Calculated properties

isolated neutral Ge–Ba atom pair, lowest electronic state found, unrestricted calculation | scalar-relativistic Hartree-Fock (remark: unlike r2SCAN's) | net number of unpaired spins at a separation of 0.3 Å: 2 | net number of unpaired spins at a separation of 0.45 Å: 2 | net number of unpaired spins at a separation of 2.4 Å: 4 | net number of unpaired spins at a separation of 2.6 Å: 4
isolated neutral Se–Zr atom pair, lowest electronic state found, unrestricted calculation | scalar-relativistic CCSD(T) (remark: less sure, as one determinant describes the pair poorly; unlike r2SCAN's) | net number of unpaired spins at a separation of 1.2 Å: 2
isolated neutral Al–As atom pair, lowest electronic state found, unrestricted calculation | scalar-relativistic r2SCAN | net number of unpaired spins at a separation of 0.2 Å: 2 | net number of unpaired spins at a separation of 0.25 Å: 2 | net number of unpaired spins at a separation of 0.3 Å: 2 | net number of unpaired spins at a separation of 0.35 Å: 2 | net number of unpaired spins at a separation of 0.4 Å: 0.00 | net number of unpaired spins at a separation of 0.45 Å: 0.00
isolated neutral Y–Sb atom pair, lowest electronic state found, unrestricted calculation | scalar-relativistic r2SCAN | net number of unpaired spins at a separation of 1.4 Å: 2 | net number of unpaired spins at a separation of 1.5 Å: 2 | net number of unpaired spins at a separation of 1.6 Å: 2 | net number of unpaired spins at a separation of 2.2 Å: 0.00 | net number of unpaired spins at a separation of 2.4 Å: 0.00
an isolated pair of neutral Rb and Te atoms, lowest electronic state found, spin-unrestricted | scalar-relativistic r2SCAN | net number of unpaired spins at a separation of 0.3 Å: 3 | net number of unpaired spins at a separation of 0.35 Å: 3 | net number of unpaired spins at a separation of 0.4 Å: 1 | net number of unpaired spins at a separation of 0.45 Å: 3 | net number of unpaired spins at a separation of 0.5 Å: 7 | net number of unpaired spins at a separation of 0.6 Å: 3
isolated neutral V–Xe atom pair, lowest electronic state found, unrestricted calculation | scalar-relativistic r2SCAN | net number of unpaired spins at a separation of 0.7 Å: 3 | net number of unpaired spins at a separation of 0.8 Å: 1 | net number of unpaired spins at a separation of 0.9 Å: 1 | net number of unpaired spins at a separation of 1 Å: 3 | net number of unpaired spins at a separation of 1.1 Å: 3 | net number of unpaired spins at a separation of 1.2 Å: 5
isolated neutral Co–Hg atom pair, lowest electronic state found, unrestricted calculation | scalar-relativistic MP2 (remark: less sure, as one determinant describes the pair poorly; unlike r2SCAN's) | net number of unpaired spins at a separation of 1.1 Å: 3
an isolated pair of neutral Ne and Rb atoms, lowest electronic state found, spin-unrestricted | scalar-relativistic r2SCAN | net number of unpaired spins at a separation of 1.1 Å: 1 | net number of unpaired spins at a separation of 1.2 Å: 1 | net number of unpaired spins at a separation of 1.3 Å: 1 | net number of unpaired spins at a separation of 1.4 Å: 1 | net number of unpaired spins at a separation of 1.5 Å: 1 | net number of unpaired spins at a separation of 1.6 Å: 1
a free neutral Nb atom, lowest spin-unrestricted state found | scalar-relativistic r2SCAN | net number of unpaired spins: 5 | highest occupied orbital energy: -3.63 eV
an isolated pair of neutral K and Tl atoms, lowest electronic state found, spin-unrestricted | scalar-relativistic r2SCAN | net number of unpaired spins at a separation of 0.3 Å: 0.00 | net number of unpaired spins at a separation of 0.35 Å: 0.00 | net number of unpaired spins at a separation of 0.4 Å: 0.00 | net number of unpaired spins at a separation of 0.45 Å: 0.00 | net number of unpaired spins at a separation of 0.5 Å: 4 | net number of unpaired spins at a separation of 0.6 Å: 4
isolated neutral Zn–Bi atom pair, lowest electronic state found, unrestricted calculation | scalar-relativistic r2SCAN | net number of unpaired spins at a separation of 0.9 Å: 1 | net number of unpaired spins at a separation of 1 Å: 1 | net number of unpaired spins at a separation of 1.1 Å: 1 | net number of unpaired spins at a separation of 1.2 Å: 1 | net number of unpaired spins at a separation of 1.3 Å: 1 | net number of unpaired spins at a separation of 1.4 Å: 1
isolated neutral F–Tc atom pair, lowest electronic state found, unrestricted calculation | scalar-relativistic LDA (remark: unlike r2SCAN's) | net number of unpaired spins at a separation of 0.2 Å: 0.00 | net number of unpaired spins at a separation of 1.3 Å: 0.00
an isolated pair of neutral Cl and I atoms, lowest electronic state found, spin-unrestricted | scalar-relativistic LDA (remark: unlike r2SCAN's) | net number of unpaired spins at a separation of 0.6 Å: 2 | net number of unpaired spins at a separation of 0.9 Å: 0.00
neutral Fe atom interacting with a second neutral Fe atom in vacuum, lowest electronic state found, unrestricted calculation | scalar-relativistic r2SCAN (remark: spin-contaminated, so the true ground state's may differ) | net number of unpaired spins at a separation of 1.2 Å: 0.00
isolated neutral C–Cd atom pair, lowest electronic state found, unrestricted calculation | scalar-relativistic MP2 (remark: unlike r2SCAN's) | net number of unpaired spins at a separation of 0.15 Å: 0.00
an isolated pair of neutral Cr and Br atoms, lowest electronic state found, spin-unrestricted | scalar-relativistic CCSD(T) (remark: unlike r2SCAN's) | net number of unpaired spins at a separation of 1.2 Å: 3 | net number of unpaired spins at a separation of 1.3 Å: 3 | net number of unpaired spins at a separation of 1.4 Å: 3
isolated neutral Nb–In atom pair, lowest electronic state found, unrestricted calculation | scalar-relativistic Hartree-Fock (remark: unlike r2SCAN's) | net number of unpaired spins at a separation of 0.4 Å: 2 | net number of unpaired spins at a separation of 0.45 Å: 4 | net number of unpaired spins at a separation of 0.7 Å: 4 | net number of unpaired spins at a separation of 0.8 Å: 4 | net number of unpaired spins at a separation of 0.9 Å: 4 | net number of unpaired spins at a separation of 1 Å: 4
an isolated pair of neutral P and Kr atoms, lowest electronic state found, spin-unrestricted | scalar-relativistic MP2 (remark: unlike r2SCAN's) | net number of unpaired spins at a separation of 0.9 Å: 1
neutral Ga atom interacting with a second neutral Ga atom in vacuum, lowest electronic state found, unrestricted calculation | scalar-relativistic r2SCAN | net number of unpaired spins at a separation of 0.25 Å: 0.00 | net number of unpaired spins at a separation of 0.3 Å: 0.00 | net number of unpaired spins at a separation of 0.35 Å: 2 | net number of unpaired spins at a separation of 0.4 Å: 2 | net number of unpaired spins at a separation of 0.45 Å: 2 | net number of unpaired spins at a separation of 0.5 Å: 0.00
isolated neutral Cl–Rh atom pair, lowest electronic state found, unrestricted calculation | scalar-relativistic CCSD(T) (remark: unlike r2SCAN's) | net number of unpaired spins at a separation of 0.35 Å: 0.00 | net number of unpaired spins at a separation of 1 Å: 0.00
isolated neutral Mn–Mo atom pair, lowest electronic state found, unrestricted calculation | scalar-relativistic MP2 (remark: less sure, as one determinant describes the pair poorly; unlike r2SCAN's) | net number of unpaired spins at a separation of 1.6 Å: 3
an isolated pair of neutral Y and Sn atoms, lowest electronic state found, spin-unrestricted | scalar-relativistic Hartree-Fock (remark: unlike r2SCAN's) | net number of unpaired spins at a separation of 0.8 Å: 3 | net number of unpaired spins at a separation of 2.4 Å: 3 | net number of unpaired spins at a separation of 2.6 Å: 3
isolated neutral Ar–Kr atom pair, lowest electronic state found, unrestricted calculation | scalar-relativistic MP2 (remark: unlike r2SCAN's) | net number of unpaired spins at a separation of 1.1 Å: 0.00
isolated neutral Cr–As atom pair, lowest electronic state found, unrestricted calculation | scalar-relativistic r2SCAN | net number of unpaired spins at a separation of 0.25 Å: 1 | net number of unpaired spins at a separation of 0.3 Å: 1 | net number of unpaired spins at a separation of 0.35 Å: 1 | net number of unpaired spins at a separation of 0.4 Å: 1 | net number of unpaired spins at a separation of 0.45 Å: 1 | net number of unpaired spins at a separation of 0.5 Å: 1
isolated neutral Ne–Lu atom pair, lowest electronic state found, unrestricted calculation | scalar-relativistic MP2 (remark: unlike r2SCAN's) | net number of unpaired spins at a separation of 0.8 Å: 3
an isolated pair of neutral Tc and Os atoms, lowest electronic state found, spin-unrestricted | scalar-relativistic LDA (remark: unlike r2SCAN's) | net number of unpaired spins at a separation of 0.35 Å: 3 | net number of unpaired spins at a separation of 0.4 Å: 1
isolated neutral Li–Mg atom pair, lowest electronic state found, unrestricted calculation | scalar-relativistic r2SCAN | net number of unpaired spins at a separation of 2 Å: 1 | net number of unpaired spins at a separation of 2.2 Å: 1 | net number of unpaired spins at a separation of 2.4 Å: 1 | net number of unpaired spins at a separation of 2.6 Å: 1
an isolated pair of neutral Cs and Bi atoms, lowest electronic state found, spin-unrestricted | scalar-relativistic r2SCAN | net number of unpaired spins at a separation of 2.8 Å: 2 | net number of unpaired spins at a separation of 3 Å: 2
isolated neutral Mg–Nb atom pair, lowest electronic state found, unrestricted calculation | scalar-relativistic r2SCAN (remark: spin-contaminated, so the true ground state's may differ) | net number of unpaired spins at a separation of 1.4 Å: 3 | net number of unpaired spins at a separation of 1.6 Å: 5 | net number of unpaired spins at a separation of 1.8 Å: 5 | net number of unpaired spins at a separation of 2 Å: 5 | net number of unpaired spins at a separation of 2.2 Å: 5 | net number of unpaired spins at a separation of 2.4 Å: 5
an isolated pair of neutral Nb and Os atoms, lowest electronic state found, spin-unrestricted | scalar-relativistic LDA (remark: unlike r2SCAN's) | net number of unpaired spins at a separation of 0.8 Å: 1
an isolated pair of neutral In and Cs atoms, lowest electronic state found, spin-unrestricted | scalar-relativistic MP2 (remark: unlike r2SCAN's) | net number of unpaired spins at a separation of 0.6 Å: 2
isolated neutral Cd–Sn atom pair, lowest electronic state found, unrestricted calculation | scalar-relativistic r2SCAN (remark: spin-contaminated, so the true ground state's may differ) | net number of unpaired spins at a separation of 0.5 Å: 0.00